First-principles data

| Compound | Symmetry | System | Method | Remark | Result |
|---|---|---|---|---|---|
| amorphous In2O3 | - | In atom (with a share of the trapped electrons; neighbours O at 2.20, 2.22, 2.30, 2.41 and 2.42 Å; nearest metal In at 2.84 Å; 1.85 Å from the defect) at an O vacancy with one H 2.1 Å away (charge -1; as H on metal; the missing O was bonded to 3 In; the metals nearest to the vacant site are In at 1.6 Å, In at 1.8 Å, In at 2.1 Å, In at 3.6 Å and In at 3.8 Å) | r²SCAN | such values missed their lab check, which had only other elements; a learned potential made the glass; it may ionize in a larger cell; metals trap two of the electrons, and in HSE06 such forms are almost never as stable as charge +1 | quadrupole coupling C_Q of ¹¹⁵In -297 MHz; field-gradient asymmetry η 0.40 |
| α-cristobalite SiO2(101) with 4.9 single silanols per nm² | - | surface O atom (bonded to Si, and to Y of the adsorbate; accepting an H bond from O; 0.3 Å below the adsorbate-free surface's top heavy atom) beside the adsorbed product of the step O-H* + Y(MeCp)3 → O-Y(MeCp)2* + MeCpH, coverage 0.61 per nm² | HSE06 ΔSCF on r2SCAN+rVV10 geometries | its lab check passed, but had no case like this; the product may have lower forms | core-level O 1s binding energy (from the vacuum level of the adsorbate-free surface, calibrated to one measured line) 535.70 eV; core-level O 1s binding-energy shift (relative to the substrate's own line) -2.25 eV |
| pristine iridium (111) substrate | - | C atom (in C5H7O2; bonded to O and 2 C; one of 2 alike) of the adsorbed product of the step Cu(acac)2 → Cu(acac)* + acac*, adsorbate coverage of 0.98 per nm² | r2SCAN on r2SCAN+rVV10 geometries | the product may have lower forms | Bader charge of C (ground state) 0.85 e; Bader charge of C (with the core hole, counting its charge) -0.28 e; adsorbate's gain of Bader electrons with the core hole (which overstates the charge transfer) 0.96; range of the initial-state C 1s shifts over the like atoms (highest less lowest) 0.05 eV |
| Co(CH₂CHCH₂)(CO)₃* → Co(CH₂CHCH₂)(CO)₂* + CO* on CH₃-precovered (5.1 nm⁻²) Co/Si-terminated CoSi(100) | - | surface cell area 1.56 nm² | rev-vdW-DF2 | - | Co-C distance in the transition state (breaking bond) 2.52 Å; magnitude of the transition state's imaginary frequency (rigid slab) 151 cm-1; net Bader charge on the adsorbate in the transition state -0.54 e; zero-point correction to the forward barrier -0.03 eV |
| substitutional Sb on Si sites at the MoSi₂(110)/TiN(111) interface (tetragonal MoSi₂, Ti-terminated TiN) | - | solute at the most open of the Si sites, 0.71 nm² of interface per solute, matching 4:9 surface unit cells, rotated 0.1°, TiN at 0.9% and 0.6% strain | r²SCAN | not checked against measurements; an idealized interface, with no sites tried inside the TiN | segregation energy from a substitutional site in bulk MoSi2 (negative if bound) -0.50 eV |
| isolated Al adatom on free-standing single-layer antimonene (β phase) | - | - | HSE | such sites, shapes and spins missed their lab check | net spin moment (charge +1) 0.0 μB; distance from the Al atom to its nearest neighbour, Sb (charge +1) 2.65 Å; Bader charge of the Al atom (charge +1) 1.62 e; net spin moment (charge 0) 1 μB; distance from the Al atom to its nearest neighbour, Sb (charge 0) 2.61 Å; Bader charge of the Al atom (charge 0) 1.64 e |
| Al₃Zr intermetallic | I4/mmm | free-standing (110) slab, 0.42 nm thick,, D023, 3 atomic planes, Al termination on top and bottom | RPBE on rescaled r2SCAN geometries | not checked against measurements; partly reconstructed from the ideal cut | excess energy over the bulk crystal (0 K, surplus atoms referred to Al metal) 0.601 eV/atom; excess energy per nominal surface area (0 K, surplus atoms referred to Al metal) 1.16 J/m² |
| perovskite BaTiO₃ with 1 Sc substituting for Ti and 1 H interstitial per 8 formula units | - | lowest-energy configuration found, zero stress, space group P1, pseudocubic axes with a ≤ b ≤ c | PBEsol on r2SCAN+rVV10 geometries | not checked against measurements | mean Born effective charge of Sc along a 5.00 e; mean Born effective charge of Sc along b 5.19 e; mean Born effective charge of Sc along c 5.08 e; mean Born effective charge of O along a -2.97 e; mean Born effective charge of O along b -2.88 e; mean Born effective charge of O along c -2.78 e |
| amorphous oxide of In and Zn in the atomic ratio 1:1 | - | Zn atom (bonded to 3 O; to 4 O without the defect; 2.45 Å from the defect) at interstitial H (charge +1; as a hydroxyl; nearest metals Zn at 2.5 Å, In at 2.6 Å, In at 2.6 Å, In at 2.7 Å and In at 3.1 Å) | HSE06 on r2SCAN geometries | such values missed their lab check; a learned potential made the glass; includes a lasting rearrangement of the glass | quadrupole coupling C_Q of ⁶⁷Zn 58.1 MHz |
| amorphous Ga-Zn oxide (Ga:Zn = 1:5) | - | O atom (neighbours Zn at 1.91 Å (which has 4 O), Zn at 1.95 Å (4 O), Zn at 2.00 Å (4 O), Ga at 2.08 Å (5 O)), defect-free, quenched sample 1, 1 eV broadening, energy scale calibrated to ZnO's measured peak | LAK with a full core hole on r2SCAN geometries | such values missed their lab check; a learned potential made the glass | onset of the O K-edge absorption (where the cross-section reaches 0.25 Mb) 532.21 eV; centroid of the O K-edge absorption (over 528 to 548 eV) 538.60 eV; peak energy of the O K-edge absorption (1st of 2 peaks) 534.6 eV; peak energy of the O K-edge absorption (2nd of 2 peaks) 537.8 eV |
| rutile SnO₂ | P4₂/mnm | substitutional Rh on the Sn site, charge +1, spin 1, about D2h symmetry, nucleus: Rh with 6 O at 1.94 to 1.96 Å, part of the defect and with the most spin | r2SCAN on HSE06 geometries | transition-metal guests' couplings missed their lab check; the orbital term is left out, and may be large | isotropic ¹⁰³Rh hyperfine coupling a 35.1 MHz; axial ¹⁰³Rh hyperfine coupling b (A∥ = a + 2b) -9.48 MHz |
| Rh (fcc) sigma-3 (111)[11̄0] symmetric tilt grain boundary containing Ta | - | A = 0.75 nm² per solute | r²SCAN | this method missed its lab check | segregation energy from a substitutional site in bulk Rh (negative if bound) (most stable site) -0.08 eV |
| insertion reaction MoOCl₄ + GeH₂ → MoO(GeH₂Cl)Cl₃ in the gas phase | - | - | PW6B95-D3(BJ)//ωB97X-D3(BJ) | the same calculation in ωB97M-V missed its lab check on transition metals' reaction enthalpies | reaction enthalpy at 298 K -214.9 kJ/mol |
| cubic diamond (C) | - | H interstitial paired with Si at a substitutional site, net magnetization 1 μB (q = 0), 0 μB (q = -1), metastable geometry for q = 0 | HSE | the pair isn't bound at some charges | transition level above valence band (0/-1) 3.32 eV; transition level below conduction band (0/-1) 1.98 eV |
| the gas-phase protolysis Mo(CH2CHCH2)Cp(CO)2 + (CH3)3CNH2 → Mo((CH3)3CNH)Cp(CO)2 + CH3CHCH2 | - | - | ωB97X-D3(BJ) | - | Mo-C distance (reacting bond in the first reactant) 2.20 Å; Mo-C Mayer bond order (reacting bond in the first reactant) 1.98; Hirshfeld charge on the Mo in the first reactant 0.38 e; H-N distance (reacting bond in the second reactant) 1.02 Å; H-N Mayer bond order (reacting bond in the second reactant) 0.99 |
| amorphous In-Ga-Zn oxide (In:Ga:Zn = 1:2:1) | - | Zn atom (neighbours O at 1.92, 1.93 and 1.94 Å; H at 1.76 Å; nearest metal Zn at 3.12 Å; 1.76 Å from the defect) at an O vacancy holding two H (charge +2; as one H on metal and a hydroxyl; the missing O was bonded to 2 In, 1 Ga and 1 Zn; nearest metals Zn at 2.0 Å, In at 2.2 Å, In at 2.3 Å, Ga at 2.5 Å and In at 3.4 Å) | r²SCAN | such values missed their lab check; a learned potential made the glass | quadrupole coupling C_Q of ⁶⁷Zn 18.5 MHz; field-gradient asymmetry η 0.49 |